{"formula": "SnBa2CsS4Cl", "sg": "I4/mcm", "xc": "r2SCAN+rVV10 and r2SCAN", "hole polaron mass [m_e]": 4.3}
{"formula": "WN2", "sg": "P6422", "xc": "r2SCAN meta-GGA", "hole polaron mass [m_e]": 1.2}
{"formula": "Cd4Se3S", "sg": "Pmn21", "xc": "r2SCAN+rVV10 and r2SCAN", "hole polaron mass [m_e]": 1.3}
{"formula": "BeCd4Te5", "sg": "I-4", "xc": "r2SCAN+rVV10 and r2SCAN", "hole polaron mass [m_e]": 0.63}
{"formula": "SrSF", "sg": "Cmce", "xc": "r2SCAN meta-GGA", "hole polaron mass [m_e]": 2.6}
{"formula": "Sr2NbN3", "sg": "C2/c", "xc": "r2SCAN meta-GGA", "hole polaron mass [m_e]": 4.4}
{"formula": "SnMgBa2S5", "sg": "Cmc21", "xc": "r2SCAN+rVV10 and r2SCAN", "hole polaron mass [m_e]": 4.8}
{"formula": "Pt2NaSe3", "sg": "P63mc", "xc": "r2SCAN meta-GGA", "hole polaron mass [m_e]": 2.3}
{"formula": "Ca5Se4S", "sg": "Immm", "xc": "r2SCAN+rVV10 and r2SCAN", "hole polaron mass [m_e]": 0.93}
{"formula": "Zn2CdMgTe4", "sg": "I-42m", "xc": "r2SCAN+rVV10 and r2SCAN", "hole polaron mass [m_e]": 0.60}
{"formula": "InP4N7", "sg": "Pmn21", "xc": "r2SCAN meta-GGA", "hole polaron mass [m_e]": 5.3}
{"formula": "Y4Al4O11", "sg": "P1", "xc": "r2SCAN meta-GGA", "hole polaron mass [m_e]": 2.8}